Relaxed structures from a DFT study of randomly placed Pt atoms on Mo sites in Mo (Im-3m); 3.0 per 100 lattice sites

They can include metastable forms, forms that only their symmetry keeps from distorting, and reference structures, such as a clean host or a free molecule. Many lattices were held, and may come from another functional. Learned potentials proposed many of the starting structures, and made any amorphous part.

A periodic cell (194 Mo and 6 Pt atoms), relaxed in PBEsol with the lattice free:
200
Lattice="-3.1315 -6.2451 -12.4879 3.1307 -12.4776 6.2379 -14.0467 -1.5544 4.6683" pbc="T T T"
Mo -4.718 -7.8 -10.919
Mo -6.267 -9.369 -9.371
Mo -3.13 -9.365 -9.364
Mo -6.252 -6.248 -9.369
Mo -3.125 -6.244 -9.371
Mo -10.912 -7.76 -7.879
Mo -1.563 -14.046 -7.807
Mo -4.686 -10.924 -7.802
Mo -1.569 -10.925 -7.822
Mo -7.807 -7.8 -7.81
Mo -4.682 -7.795 -7.817
Mo -1.566 -7.804 -7.807
Mo -14.088 -7.747 -7.794
Mo -4.693 -4.681 -7.806
Mo -7.796 -10.93 -7.737
Mo -9.389 -12.53 -6.274
Mo -6.209 -12.527 -6.273
Mo -15.616 -9.362 -6.25
Mo -12.484 -9.322 -6.305
Mo -9.402 -9.316 -6.283
Mo -6.213 -9.328 -6.281
Mo -12.49 -6.176 -6.253
Mo -6.253 -15.614 -6.247
Mo -3.13 -15.607 -6.249
Mo -12.495 -12.469 -6.248
Mo -3.119 -12.484 -6.245
Mo -3.124 -9.366 -6.246
Mo -9.362 -6.232 -6.244
Mo -6.251 -6.24 -6.246
Mo -3.129 -6.241 -6.245
Mo -7.807 -17.195 -4.716
Mo -4.684 -17.165 -4.69
Mo -1.562 -17.163 -4.691
Mo -14.055 -14.037 -4.693
Mo -10.934 -14.044 -4.701
Mo -7.807 -14.02 -4.695
Mo -4.679 -14.045 -4.689
Mo -1.544 -14.041 -4.687
Mo -14.033 -10.913 -4.683
Mo -10.874 -10.92 -4.697
Pt -7.811 -10.923 -4.702
Mo -4.736 -10.919 -4.668
Mo -1.578 -10.922 -4.689
Mo -14.049 -7.798 -4.707
Mo -10.937 -7.793 -4.728
Mo -7.808 -7.844 -4.695
Mo -4.681 -7.794 -4.69
Mo -1.572 -7.812 -4.696
Mo -7.805 -4.67 -4.687
Mo -4.685 -4.675 -4.686
Mo -1.566 -4.681 -4.69
Mo -12.487 -9.359 -3.162
Mo -9.414 -18.738 -3.11
Mo -6.203 -18.701 -3.095
Mo -12.492 -15.604 -3.139
Mo -9.368 -15.619 -3.085
Mo -6.243 -15.6 -3.136
Mo -3.126 -15.598 -3.129
Mo -0.003 -15.596 -3.126
Mo -12.502 -12.47 -3.147
Mo -9.398 -12.518 -3.1
Mo -6.201 -12.5 -3.109
Mo -3.123 -12.478 -3.128
Mo -0.005 -12.477 -3.127
Mo -3.118 -9.362 -3.129
Mo -9.396 -9.323 -3.11
Mo -6.205 -9.329 -3.102
Mo -15.627 -6.244 -3.131
Mo -12.493 -6.242 -3.121
Mo -9.357 -6.243 -3.129
Mo -6.242 -6.236 -3.126
Mo -3.123 -6.243 -3.124
Mo -6.244 -3.121 -3.12
Mo -3.12 -3.123 -3.119
Mo -14.056 -17.159 -1.58
Mo -10.968 -17.175 -1.597
Mo -7.77 -17.186 -1.612
Mo -4.668 -17.147 -1.558
Mo -4.67 -14.051 -1.554
Mo -14.051 -14.036 -1.575
Mo -10.97 -14.014 -1.601
Mo -7.774 -14.017 -1.616
Mo -1.549 -14.048 -1.577
Mo -14.045 -10.919 -1.575
Mo -10.923 -10.915 -1.575
Mo -7.808 -10.918 -1.637
Mo -1.56 -10.92 -1.569
Mo -14.052 -7.799 -1.587
Mo -10.939 -7.789 -1.581
Mo -7.815 -7.788 -1.578
Mo -4.671 -7.79 -1.561
Mo -1.548 -7.788 -1.576
Mo -14.053 -4.675 -1.581
Mo -10.942 -4.684 -1.606
Mo -7.81 -4.681 -1.573
Mo -4.649 -4.69 -1.569
Mo -1.491 -4.677 -1.563
Mo -1.537 -1.565 -1.56
Mo -4.683 -10.923 -1.508
Mo -12.499 -18.711 -0.009
Mo -12.441 -15.594 -0.014
Pt -9.364 -15.577 -0.02
Mo -6.291 -15.597 -0.011
Mo -3.135 -15.598 -0.001
Mo 0.005 -15.595 -0.005
Mo -12.488 -12.472 -0.016
Mo -9.364 -12.532 -0.013
Mo -6.278 -12.511 -0.044
Mo -3.086 -12.513 -0.038
Mo 0.007 -12.475 -0.006
Mo -12.485 -9.364 -0.028
Mo -9.355 -9.393 -0.026
Mo 0.004 -9.359 -0.005
Mo -6.275 -9.324 -0.039
Mo -3.085 -9.322 -0.045
Mo -12.502 -6.254 0.016
Mo -0.031 -6.27 0.032
Mo -9.36 -6.248 -0.023
Mo -6.233 -6.246 -0.013
Mo -3.121 -6.233 0.001
Mo -6.21 -3.17 -0.03
Mo -9.387 -3.135 0
Mo -3.119 -3.123 0.002
Mo -0.022 -3.083 0.029
Mo -10.927 -4.671 1.403
Mo 1.554 -14.027 1.546
Mo -14.041 -10.919 1.542
Mo -10.904 -10.909 1.539
Mo -7.752 -10.906 1.523
Pt -4.673 -10.92 1.547
Mo -14.079 -7.828 1.506
Mo -10.885 -7.822 1.506
Mo -7.806 -7.768 1.549
Mo -14.07 -4.638 1.505
Mo -7.777 -4.647 1.518
Pt -7.766 -1.525 1.536
Mo -10.956 -17.187 1.574
Mo -7.765 -17.186 1.566
Mo -10.962 -13.999 1.579
Mo -7.762 -14 1.584
Mo -4.674 -13.979 1.574
Mo -1.555 -14.04 1.553
Mo -1.613 -10.919 1.553
Mo 1.544 -10.919 1.557
Mo -4.682 -7.856 1.556
Mo -1.566 -7.808 1.564
Mo -4.678 -4.707 1.583
Mo -1.569 -4.684 1.565
Mo -4.731 -1.57 1.559
Mo -9.357 -15.591 3.045
Mo -12.486 -15.584 3.105
Mo -6.227 -15.591 3.125
Mo -9.361 -12.463 3.104
Mo 0.011 -12.484 3.118
Mo -12.493 -12.435 3.112
Mo 0.009 -9.363 3.115
Mo -12.483 -9.289 3.101
Mo -9.368 -9.33 3.102
Pt -12.482 -6.229 3.098
Mo -9.429 -6.173 3.113
Mo -6.265 -6.24 3.11
Mo -3.13 -6.237 3.119
Mo -0.003 -6.24 3.125
Mo -12.425 -3.184 3.106
Mo -6.256 -3.165 3.149
Mo -6.26 -12.495 3.156
Mo -3.085 -12.516 3.155
Mo -6.275 -9.325 3.152
Mo -3.087 -9.331 3.154
Pt -9.448 -3.196 3.178
Mo -4.678 -10.915 4.62
Mo -10.919 -14.031 4.665
Mo -7.812 -14.045 4.672
Mo -4.674 -14.039 4.728
Mo -1.537 -14.049 4.687
Mo -10.925 -10.912 4.66
Mo -7.816 -10.902 4.654
Mo -1.539 -10.909 4.668
Mo 1.57 -10.924 4.675
Mo -10.892 -7.816 4.698
Mo -7.822 -7.791 4.666
Mo -4.683 -7.799 4.676
Mo -1.537 -7.798 4.677
Mo -7.749 -4.707 4.698
Mo -14.043 -1.558 4.665
Mo -10.935 -4.685 4.796
Mo -9.364 -15.592 6.19
Mo -9.374 -12.465 6.215
Mo -3.082 -12.454 6.212
Mo 0.011 -12.487 6.235
Mo -6.285 -12.449 6.206
Mo -12.483 -9.363 6.231
Mo -9.346 -9.36 6.239
Mo -12.506 -6.254 6.201
Mo -6.235 -9.365 6.256
Mo -10.898 -14.038 7.785
Mo -7.773 -14.005 7.756
Mo -10.918 -10.916 7.787
Mo -7.798 -10.911 7.794
Mo -9.37 -12.508 9.333

A periodic cell (194 Mo and 6 Pt atoms), relaxed in PBEsol with the lattice free:
200
Lattice="0.005 -6.2371 -12.4826 -12.481 -6.2364 3.1254 -6.2498 12.4927 -6.2481" pbc="T T T"
Mo -6.245 6.253 -18.678
Mo -7.836 4.665 -17.201
Mo -12.498 0.033 -15.595
Mo -6.262 0.087 -15.629
Mo -12.487 3.141 -15.607
Mo -9.363 3.128 -15.604
Mo -6.24 3.192 -15.609
Pt -6.245 6.25 -15.578
Mo -17.137 -1.565 -14.067
Pt -4.712 -1.542 -14.071
Mo -17.138 1.613 -14.076
Mo -10.933 4.695 -14.051
Mo -7.742 -1.55 -14.049
Mo -14.034 -1.541 -14.047
Mo -10.884 -1.538 -14.041
Mo -4.682 1.525 -14.045
Mo -14.045 1.581 -14.046
Mo -10.919 1.574 -14.047
Mo -7.805 1.574 -14.023
Mo -7.845 4.654 -14.015
Mo -15.601 -3.105 -12.479
Mo -12.489 -3.112 -12.487
Mo -9.361 -3.109 -12.456
Mo -3.097 -3.137 -12.467
Mo -15.664 0.014 -12.486
Mo -12.517 0.023 -12.494
Mo -9.366 0.013 -12.488
Mo -6.263 0.051 -12.457
Mo -15.609 3.139 -12.488
Mo -12.49 3.135 -12.487
Mo -9.375 3.12 -12.455
Mo -6.243 3.131 -12.483
Mo -9.363 6.256 -12.488
Mo -6.24 6.253 -12.544
Mo -6.248 9.373 -12.486
Mo -6.275 -3.155 -12.446
Mo -3.092 0.04 -12.448
Mo -10.955 -4.698 -10.953
Mo -4.664 -1.565 -10.992
Mo -10.962 -1.535 -10.966
Mo -7.764 -1.501 -10.959
Mo -14.089 -7.789 -10.916
Mo -10.937 -7.794 -10.916
Mo -7.8 -7.8 -10.92
Mo -4.677 -7.797 -10.918
Mo -14.041 -4.666 -10.946
Mo -7.773 -4.711 -10.946
Mo -4.676 -4.677 -10.919
Mo -1.578 -4.654 -10.949
Mo -17.134 -1.595 -10.889
Mo -14.045 -1.55 -10.929
Mo -17.128 1.619 -10.893
Mo -14.042 1.572 -10.905
Mo -10.926 1.578 -10.926
Mo -7.817 1.589 -10.858
Mo -4.689 1.573 -10.92
Mo -14.053 4.696 -10.93
Mo -10.936 4.705 -10.94
Mo -7.81 4.702 -10.929
Mo -4.684 4.693 -10.942
Mo -7.805 7.812 -10.925
Mo -12.474 -9.349 -9.359
Mo -9.347 -9.326 -9.369
Mo -12.481 -6.231 -9.362
Mo -9.355 -6.18 -9.364
Mo -6.215 -6.233 -9.365
Mo -3.061 -6.235 -9.362
Mo -12.435 -3.109 -9.358
Pt -9.33 -3.111 -9.365
Mo -6.303 -3.11 -9.354
Mo -3.145 -3.11 -9.361
Mo -9.42 -0.09 -9.4
Mo -15.602 0.017 -9.366
Mo -12.497 0.009 -9.371
Mo -6.206 -0.023 -9.39
Mo -3.126 0.009 -9.356
Mo -15.601 3.147 -9.356
Mo -12.492 3.128 -9.37
Mo -3.125 3.124 -9.361
Mo -6.214 3.184 -9.39
Mo -12.499 6.266 -9.373
Mo -9.36 6.257 -9.368
Mo -6.237 6.264 -9.395
Mo -6.246 9.375 -9.365
Mo -15.575 -3.116 -9.349
Mo -9.402 3.155 -9.341
Pt -7.782 1.516 -7.865
Mo -10.939 4.725 -7.87
Mo -14.032 -7.793 -7.799
Mo -10.917 -7.789 -7.801
Mo -7.803 -7.791 -7.802
Mo -14.036 -4.663 -7.793
Mo -10.949 -4.702 -7.774
Mo -7.769 -4.694 -7.763
Mo -4.682 -4.676 -7.806
Mo -1.593 -4.64 -7.768
Mo -4.681 -1.555 -7.828
Mo -1.56 -1.551 -7.806
Mo -14.047 -1.548 -7.806
Mo -10.954 -1.532 -7.776
Mo -7.772 -1.455 -7.764
Mo -10.894 1.534 -7.844
Mo -17.166 1.58 -7.803
Mo -4.74 1.57 -7.802
Mo -17.181 4.708 -7.818
Mo -14.046 4.695 -7.808
Mo -7.772 4.673 -7.837
Mo -4.681 4.692 -7.777
Mo -10.923 7.81 -7.81
Mo -7.785 7.797 -7.808
Mo -14.026 1.575 -7.749
Mo -9.358 -3.098 -6.298
Mo -15.639 -0.021 -6.274
Mo -12.462 -0.02 -6.27
Mo -15.623 3.165 -6.277
Mo -12.38 3.168 -6.285
Mo -6.243 6.252 -6.253
Mo -9.374 9.341 -6.256
Mo -12.486 -9.405 -6.236
Mo -12.496 -6.257 -6.232
Mo -9.363 -6.232 -6.239
Mo -6.229 -6.242 -6.233
Mo -12.484 -3.117 -6.234
Mo -6.242 -3.108 -6.24
Mo -3.129 -3.101 -6.235
Mo -9.401 0.029 -6.197
Mo -6.21 -0.005 -6.178
Mo -3.127 0.01 -6.238
Mo -3.147 3.125 -6.245
Pt -9.407 3.17 -6.184
Mo -6.271 3.16 -6.211
Mo -9.364 6.199 -6.24
Mo -15.607 6.256 -6.242
Mo -12.487 6.252 -6.242
Mo -6.247 9.366 -6.249
Mo -10.919 -7.787 -4.682
Mo -14.063 -4.653 -4.678
Mo -10.925 -4.675 -4.68
Mo -7.802 -4.674 -4.681
Mo -4.675 -4.676 -4.683
Mo -10.93 -1.572 -4.673
Mo -7.81 -1.56 -4.676
Mo -4.672 -1.569 -4.674
Mo -1.558 -1.561 -4.683
Mo -14.041 -1.501 -4.685
Mo -11.014 1.51 -4.654
Mo -7.796 1.523 -4.715
Mo -17.113 1.576 -4.68
Pt -14.034 1.59 -4.684
Mo -4.678 1.567 -4.681
Mo -14.044 4.637 -4.689
Mo -17.166 4.697 -4.688
Mo -10.952 4.724 -4.652
Mo -7.75 4.719 -4.651
Mo -14.05 7.793 -4.686
Mo -10.926 7.812 -4.687
Mo -7.815 7.818 -4.694
Mo -4.687 7.812 -4.688
Mo -4.687 4.689 -4.606
Mo -9.36 3.128 -3.153
Mo -3.092 3.092 -3.158
Mo -12.485 -6.235 -3.117
Mo -9.359 -6.235 -3.116
Mo -12.495 -3.118 -3.116
Mo -9.367 -3.115 -3.142
Mo -6.242 -3.12 -3.121
Mo -3.116 -3.118 -3.115
Mo -15.634 -0.028 -3.093
Mo -12.467 -0.036 -3.078
Mo -9.356 0.006 -3.116
Mo -6.231 -0.011 -3.107
Mo -3.117 0.002 -3.118
Mo -6.274 3.079 -3.149
Mo -15.634 3.16 -3.095
Mo -12.444 3.17 -3.092
Mo -9.368 6.248 -3.121
Mo -15.611 6.259 -3.124
Mo -14.03 -4.686 -1.567
Mo -10.921 -4.676 -1.558
Mo -7.8 -4.675 -1.554
Mo -14.043 -1.557 -1.555
Mo -7.8 -1.555 -1.559
Mo -1.555 -1.563 -1.561
Mo -4.675 -1.548 -1.554
Mo -14.032 1.587 -1.622
Mo -10.917 1.567 -1.561
Mo -7.81 1.564 -1.582
Mo -4.685 1.607 -1.559
Mo -1.558 1.559 -1.561
Mo -10.91 -1.565 -1.547
Mo -12.48 -6.233 0.026
Mo -12.483 -3.115 0.005
Mo -9.358 -3.115 0.001
Mo -6.236 -3.123 0.001
Mo -15.566 0.048 -0.017
Mo -12.487 -0.007 -0.006
Mo -9.359 0.008 -0.001
Mo -6.231 -0.013 -0.007
Mo -3.12 -0.006 0.002
Mo -10.918 -4.677 1.563

A periodic cell (194 Mo and 6 Pt atoms), relaxed in PBEsol with the lattice free:
200
Lattice="-0.0015 12.4753 6.2427 -0.0031 6.2373 -12.4844 -15.6168 0.0031 -0.0022" pbc="T T T"
Mo -12.492 6.242 -12.482
Mo -14.06 7.802 -10.925
Mo -10.933 7.799 -10.922
Mo -7.81 7.793 -10.922
Mo -4.684 7.797 -10.922
Mo -1.566 7.822 -10.919
Mo -9.377 6.235 -9.367
Mo -6.239 6.226 -9.376
Mo -3.123 6.169 -9.364
Mo -0.006 6.24 -9.364
Mo -12.504 6.254 -9.372
Mo -3.126 9.331 -9.39
Mo -12.498 9.366 -9.364
Mo -9.373 9.359 -9.369
Mo -6.249 9.353 -9.365
Mo -0.005 9.357 -9.363
Mo -15.58 12.448 -9.331
Mo -3.171 12.439 -9.33
Mo -6.259 12.474 -9.347
Mo -1.569 14.033 -7.866
Mo -14.063 4.678 -7.8
Mo -10.97 4.705 -7.847
Mo -7.775 4.693 -7.833
Mo -4.71 4.696 -7.77
Mo -1.536 4.703 -7.766
Mo -14.055 7.794 -7.806
Mo -10.933 7.796 -7.802
Mo -7.814 7.789 -7.805
Mo -4.688 7.788 -7.803
Mo -1.566 7.797 -7.799
Mo -14.047 10.905 -7.794
Mo -10.93 10.917 -7.795
Mo -7.813 10.911 -7.807
Mo -4.696 10.899 -7.799
Mo -1.569 10.916 -7.799
Mo -14.066 14.027 -7.789
Mo -10.931 14.035 -7.799
Mo -7.801 14.023 -7.791
Mo -4.687 14.03 -7.816
Mo -9.385 9.324 -6.256
Mo -3.115 9.346 -6.26
Mo -15.615 12.47 -6.252
Mo -15.617 15.595 -6.251
Mo -6.25 15.59 -6.256
Mo -15.599 3.122 -6.244
Mo -12.435 3.124 -6.244
Pt -9.413 3.135 -6.207
Mo -6.303 3.121 -6.237
Mo -3.127 3.13 -6.216
Mo -12.495 6.241 -6.241
Mo -9.378 6.172 -6.246
Mo -3.124 6.24 -6.243
Mo -15.6 6.26 -6.246
Mo -6.267 6.253 -6.245
Mo -12.493 9.36 -6.242
Mo -6.249 9.353 -6.245
Mo -0.003 9.359 -6.241
Mo -12.495 12.48 -6.25
Mo -9.376 12.472 -6.246
Mo -6.261 12.462 -6.205
Mo -3.126 12.478 -6.248
Mo -12.496 15.597 -6.246
Mo -9.384 15.604 -6.233
Mo -3.113 15.608 -6.2
Mo -4.689 14.031 -4.785
Mo -14.06 4.675 -4.686
Mo -7.777 4.707 -4.654
Mo -4.716 4.706 -4.713
Mo -1.528 4.71 -4.71
Mo -14.056 7.796 -4.684
Mo -10.932 7.801 -4.684
Mo -7.81 7.792 -4.687
Mo -4.685 7.79 -4.683
Mo -1.569 7.798 -4.66
Mo -14.058 10.92 -4.68
Mo -10.936 10.921 -4.66
Mo -7.85 10.877 -4.717
Mo -4.645 10.877 -4.719
Mo -1.563 10.915 -4.683
Mo -14.054 14.038 -4.679
Mo -10.936 14.036 -4.681
Mo -1.534 13.995 -4.741
Mo -7.849 14.071 -4.704
Mo -14.054 17.154 -4.675
Mo -10.934 17.153 -4.706
Mo -7.816 17.151 -4.68
Mo -4.724 17.183 -4.711
Mo -1.527 17.195 -4.717
Mo -10.98 4.706 -4.639
Mo -9.358 3.127 -3.184
Mo -12.514 3.122 -3.121
Mo -6.198 3.125 -3.118
Pt -3.113 3.13 -3.122
Mo -0.055 3.12 -3.12
Mo -9.375 6.244 -3.119
Mo -3.125 6.184 -3.124
Mo -0.004 6.239 -3.125
Mo -12.507 6.254 -3.107
Mo -6.24 6.273 -3.11
Mo -12.495 9.36 -3.12
Mo -9.373 9.36 -3.125
Mo -6.248 9.417 -3.119
Mo -3.125 9.358 -3.125
Mo -0.003 9.358 -3.12
Mo -12.489 12.469 -3.137
Mo -9.319 12.475 -3.128
Pt -6.249 12.456 -3.146
Mo -3.184 12.537 -3.12
Mo -0.024 12.476 -3.119
Mo -6.183 15.533 -3.133
Mo -12.516 15.599 -3.126
Mo -9.358 15.597 -3.068
Pt -3.116 15.595 -3.146
Mo -0.07 15.593 -3.124
Mo -14.062 1.576 -1.555
Mo -10.928 1.566 -1.558
Mo -7.802 1.575 -1.554
Mo -14.042 4.669 -1.575
Mo -10.933 4.681 -1.554
Mo -7.816 4.678 -1.565
Mo -14.065 7.789 -1.571
Mo -10.929 7.796 -1.563
Mo -7.799 7.784 -1.574
Mo -4.685 7.803 -1.565
Mo -14.051 10.935 -1.574
Mo -1.566 10.921 -1.566
Mo -10.963 14.002 -1.603
Mo -14.073 14.055 -1.573
Mo -7.792 14.051 -1.566
Mo -4.715 1.528 -1.532
Mo -1.529 1.529 -1.525
Mo -4.731 4.701 -1.541
Mo -1.522 4.716 -1.518
Mo -1.568 7.803 -1.508
Mo -10.934 10.916 -1.501
Mo -7.849 10.877 -1.525
Mo -4.658 10.904 -1.54
Mo -4.687 14.043 -1.454
Mo -1.547 14.002 -1.527
Mo -3.126 3.117 -0.054
Mo -6.265 12.45 -0.052
Mo -15.596 0.003 -0.002
Mo -9.376 0.004 0
Mo -3.12 0.002 -0.002
Mo -12.491 3.126 -0.001
Mo -9.371 3.123 -0.025
Mo -6.249 3.126 0.004
Mo -0.001 3.121 0.008
Mo -15.576 6.227 -0.021
Mo -12.491 6.243 0.005
Mo -9.371 6.241 0.001
Mo -3.166 6.205 -0.035
Mo -6.261 6.252 0.017
Mo -12.526 9.33 -0.033
Mo -9.349 9.334 -0.024
Mo -15.592 9.388 -0.033
Mo -6.248 9.356 0.003
Mo -3.151 9.38 -0.02
Mo -15.605 12.46 -0.002
Mo -12.534 12.512 -0.036
Mo -3.125 12.475 0.008
Mo -9.342 12.603 -0.034
Pt -10.916 10.937 1.538
Mo -14.064 14.042 1.549
Mo -4.712 14.009 1.542
Mo -1.534 13.979 1.531
Mo -14.053 4.68 1.557
Mo -10.931 4.702 1.565
Mo -7.81 4.676 1.558
Mo -4.687 4.674 1.561
Mo -1.561 4.734 1.568
Mo -14.107 7.799 1.563
Mo -7.792 7.796 1.56
Mo -4.632 7.798 1.557
Pt -1.566 7.776 1.577
Mo -10.947 7.857 1.559
Mo -14.003 10.926 1.559
Mo -7.867 10.921 1.563
Mo -4.704 10.921 1.562
Mo -1.549 10.858 1.556
Mo -10.975 13.938 1.598
Mo -7.768 14.011 1.586
Mo -12.483 6.245 3.116
Mo -9.373 6.24 3.12
Mo -12.523 9.331 3.141
Mo -9.337 9.327 3.147
Mo -15.586 9.395 3.146
Mo -6.249 9.355 3.117
Mo -6.24 12.461 3.11
Mo -3.122 12.539 3.123
Mo -0.004 12.473 3.121
Mo -3.153 9.415 3.171
Mo -12.536 12.492 3.163
Mo -9.341 12.513 3.158
Mo -10.928 10.919 4.624
Mo -14.047 10.929 4.696
Mo -7.808 10.917 4.686
Mo -4.694 10.922 4.689
Mo -1.564 10.916 4.677
Mo -6.272 12.475 6.237
